Calculated properties

1. Zr$_3$HfC$_2$N$_2$ (Pmmm): PET-MAD-S 1.6 (machine-learned potential) isotropic shear modulus μ (Hill approximation) 160.5 GPa, VRH Young's modulus 383.4 GPa, polycrystalline Poisson's ratio ν (Hill average) 0.194, longitudinal sound velocity v$_l$ (polycrystalline) 7.096 km s⁻¹, transverse acoustic velocity v$_T$ in polycrystalline form 4.370 km s⁻¹, Debye temperature from elastic wave velocities 619.4 K